As2Se3 in the amorphous state, one H2 molecule; rev-vdW-DF2 on r2SCAN+rVV10 geometries (remark: not checked against measurements; a learned potential made the glass; in some cells a lower path may be missing, or the top is approximate, as no saddle converged); median percolation barrier for permeation through 5 glass cells, each measured from the free gas: 0.45 eV; median percolation barrier for diffusion through 5 glass cells, each measured from its deepest site: 0.53 eV
TiSi2O6 in the amorphous state, one CO2 molecule, at one cell's bottleneck, in a ring of 2 Ti, 4 Si and 6 O atoms, centred 2.3 Å from the nearest atom of the undisturbed glass, closest contact C to O 2.51 Å; r2SCAN on r2SCAN+rVV10 geometries (remark: not checked against measurements; a learned potential made the glass; bonds of the glass change; for the intact gas, which may also react with the glass); ETS − E_gas for permeation (TS: highest point of the easiest path through the glass, gas: free-gas reference state): 1.07 eV; diffusion activation energy ED (maximum along the most favourable pathway through the glass, measured from the most stable site): 1.31 eV
amorphous LaAlO3, one Ne atom; PBE0-D3(BJ) on r2SCAN+rVV10 geometries (remark: not checked against measurements; a learned potential made the glass; in some cells the top is approximate, as no saddle converged); median percolation barrier for permeation through 5 glass cells, each measured from the free gas: 2.00 eV
CaMgSi2O6 in the amorphous state, one triplet O2 molecule, closest guest–host pair O···Mg at 2.16 Å, in one cell's bottleneck centred 1.91 Å from the nearest atom of the glass without the guest; r2SCAN+rVV10 (remark: not checked against measurements; a learned potential made the glass; bonds of the glass change; the search can miss sites where the gas takes an electron or reacts; what the saddle joins is unconfirmed; one of the path's saddles is unconfirmed, so the barrier may be too low; the top is approximate, as no saddle converged); ETS − E_gas for permeation (TS: highest point of the easiest path through the glass, gas: free-gas reference state): 1.50 eV; diffusion activation energy ED (maximum along the most favourable pathway through the glass, measured from the most stable site): 1.58 eV; ZPE-corrected minus uncorrected permeation barrier: 0.05 eV
GeS2 in the amorphous state, one HF molecule, closest guest–host pair H···S at 2.70 Å, in one cell's bottleneck centred 3.3 Å from the nearest atom of the glass without the guest; r2SCAN on r2SCAN+rVV10 geometries (remark: not checked against measurements; a learned potential made the glass); ETS − E_gas for permeation (TS: highest point of the easiest path through the glass, gas: free-gas reference state): -0.16 eV; diffusion activation energy ED (maximum along the most favourable pathway through the glass, measured from the most stable site): 0.39 eV
OH-containing amorphous SiO2 (OH/Si molar ratio 1/6, cell composition Si36O75H6), one NH3 molecule, closest guest–host pair H···O at 2.18 Å, in one cell's bottleneck centred 2.04 Å from the nearest atom of the glass without the guest; PBE0-D3(BJ) on r2SCAN+rVV10 geometries (remark: not checked against measurements; the glass is a bond-switching model; one of the path's saddles is unconfirmed, so the barrier may be too low; a lower path may be missing); ETS − E_gas for permeation (TS: highest point of the easiest path through the glass, gas: free-gas reference state): -0.12 eV; diffusion activation energy ED (maximum along the most favourable pathway through the glass, measured from the most stable site): 0.71 eV
amorphous HfO2, one triplet O2 molecule, at one cell's bottleneck, in a ring of 4 Hf and 4 O atoms, centred 1.77 Å from the nearest atom of the undisturbed glass, closest contact O to O 2.09 Å; rev-vdW-DF2 on r2SCAN+rVV10 geometries (remark: not checked against measurements; a learned potential made the glass; the search can miss sites where the gas takes an electron or reacts; for the intact gas, which may also react with the glass; the gas is partly an ion, which semilocal DFT favours; some of the gas's spin passes to the glass; a lower path may be missing); ETS − E_gas for permeation (TS: highest point of the easiest path through the glass, gas: free-gas reference state): 3.98 eV; diffusion activation energy ED (maximum along the most favourable pathway through the glass, measured from the most stable site): 2.86 eV
GeSe in the amorphous state, one H2O molecule, closest guest–host pair H···Se at 2.00 Å, in one cell's bottleneck centred 2.07 Å from the nearest atom of the glass without the guest; PBE0-D3(BJ) on r2SCAN+rVV10 geometries (remark: not checked against measurements; a learned potential made the glass; bonds of the glass change; what the saddle joins is unconfirmed; the barrier is only a lower bound for its path; a lower path may be missing); ETS − E_gas for permeation (TS: highest point of the easiest path through the glass, gas: free-gas reference state): 1.04 eV; diffusion activation energy ED (maximum along the most favourable pathway through the glass, measured from the most stable site): 1.56 eV
Zr2Al2O7 in the amorphous state, one Ne atom, at one cell's bottleneck, in a ring of 3 Al, 2 Zr and 5 O atoms, centred 1.2 Å from the nearest atom of the undisturbed glass, closest contact Ne to O 2.11 Å; rev-vdW-DF2 on r2SCAN+rVV10 geometries (remark: not checked against measurements; a learned potential made the glass; bonds of the glass change; counted from a lower form of the glass); ETS − E_gas for permeation (TS: highest point of the easiest path through the glass, gas: free-gas reference state): 3.10 eV; diffusion activation energy ED (maximum along the most favourable pathway through the glass, measured from the most stable site): 2.68 eV
amorphous SiOₓ with x = 1.5 (modelled as Si44O66), one HF molecule, at one cell's bottleneck, in a ring of 7 Si and 5 O atoms, centred 2.16 Å from the nearest atom of the undisturbed glass, closest contact H to O 1.61 Å; r2SCAN+rVV10 (remark: not checked against measurements; the glass is a bond-switching model); ETS − E_gas for permeation (TS: highest point of the easiest path through the glass, gas: free-gas reference state): 0.00 eV; diffusion activation energy ED (maximum along the most favourable pathway through the glass, measured from the most stable site): 0.59 eV; ZPE-corrected minus uncorrected permeation barrier: 0.08 eV
La2Si2O7 in the amorphous state, one He atom; rev-vdW-DF2 on r2SCAN+rVV10 geometries (remark: not checked against measurements; a learned potential made the glass); median percolation barrier for permeation through 5 glass cells, each measured from the free gas: 0.99 eV; median percolation barrier for diffusion through 5 glass cells, each measured from its deepest site: 0.92 eV
amorphous GeSe2, one HCl molecule, at one cell's bottleneck, centred 1.99 Å from the nearest atom of the undisturbed glass, closest contact H to Se 2.02 Å; rev-vdW-DF2 on r2SCAN+rVV10 geometries (remark: not checked against measurements; a learned potential made the glass; a lower path may be missing); ETS − E_gas for permeation (TS: highest point of the easiest path through the glass, gas: free-gas reference state): 0.51 eV; diffusion activation energy ED (maximum along the most favourable pathway through the glass, measured from the most stable site): 0.92 eV
MgSiO3 in the amorphous state, one N2 molecule; rev-vdW-DF2 on r2SCAN+rVV10 geometries (remark: not checked against measurements; a learned potential made the glass; in some cells a lower path may be missing, or the top is approximate, as no saddle converged, or counted from a lower form of the glass, or one of the path's saddles is unconfirmed, so the barrier may be too low); median percolation barrier for permeation through 5 glass cells, each measured from the free gas: 3.13 eV; median percolation barrier for diffusion through 5 glass cells, each measured from its deepest site: 3.17 eV
methylated silica glass (SiCOH) with equal numbers of methyl groups and Si atoms (simulation cell Si22C22O33H66), one Kr atom, closest guest–host pair Kr···H at 2.66 Å, in one cell's bottleneck centred 1.96 Å from the nearest atom of the glass without the guest; r2SCAN+rVV10 (remark: not checked against measurements; the glass is a bond-switching model); ETS − E_gas for permeation (TS: highest point of the easiest path through the glass, gas: free-gas reference state): 0.69 eV; diffusion activation energy ED (maximum along the most favourable pathway through the glass, measured from the most stable site): 0.84 eV; ZPE-corrected minus uncorrected permeation barrier: 0.01 eV